Simulation summary

Compound & Space group & System & Method & Remark & Result \\
\hline
diamond cubic Si & - & N(Si)–V(Si) center, total magnetic moment 1 μB for q = 0 and 0 μB for q = -1 & r2SCAN & the spin is unsure; such energies were too low in their lab check & vertical photoionization energy (electron release from charge -1) 0.43 eV; vertical emission energy if radiative (hole capture at charge -1) 0.35 eV \\
monoclinic HfO2 & - & S(O), O site with 3 Hf ligands, mean bond length 2.08 Å, net spin moment 0 μB when the charge is +8 and 1 μB when it is +7 & HSE06 & it has rearranged away from the named sites; the same atoms are lower as another defect; one charge is never the lowest (negative U); an unsure charge correction; the host also self-traps holes; such energies were too low in their lab check & vertical photoionization energy (hole release from charge +8) 4.02 eV \\
β-Si3N4 & P63/m & Sn on Si's site, net spin 0 μB at charge 0 and 1 μB at charge -1 & HSE06 & one charge is never the lowest (negative U); such energies were too low in their lab check & vertical photoionization energy (electron release from charge -1) 2.27 eV; vertical emission energy if radiative (hole capture at charge -1) 3.49 eV \\
monoclinic Ga2O3 & - & Ga(i), total magnetic moment 0 μB for q = +3 and 1 μB for q = +2 & DD-r2SCAN & one charge is never the lowest (negative U); such values missed their lab check & vertical photoionization energy (electron release from charge +2) 2.92 eV \\
alpha-quartz SiO2 & P3_221, trigonal & C(O), M_tot = 1 μ_B at q = +1, M_tot = 2 μ_B at q = 0, metastable state at q = 0 & r2SCAN & one charge is never the lowest (negative U); such energies were too low in their lab check & vertical photoionization energy (electron release from charge 0) 4.89 eV; vertical emission energy if radiative (hole capture at charge 0) 1.72 eV \\
InGaZnO4 & P2/m, monoclinic & Rh(Ga), ordered cations, spin moment of 2 μB in the 0 charge state and 1 μB in the -1 charge state & DD-r2SCAN & such values missed their lab check & vertical photoionization energy (electron release from charge -1) 1.71 eV; vertical emission energy if radiative (hole capture at charge -1) 2.38 eV \\
bixbyite In2O3 & Ia-3 & interstitial O, net spin 1 μB at charge -1 and 0 μB at charge -2 & DD-r2SCAN & one charge is never the lowest (negative U); such values missed their lab check & vertical photoionization energy (electron release from charge -2) 2.16 eV \\
hexagonal La2O3 & P-3m1 & vacancy of O, on the O site with 4 La neighbours at a mean 2.39 Å, net spin 1 μB at charge -1 and 2 μB at charge -2, in a metastable form at charge -1 & HISS & one charge is never the lowest (negative U); the spin is unsure; such values missed their lab check & vertical photoionization energy (electron release from charge -2) 1.26 eV \\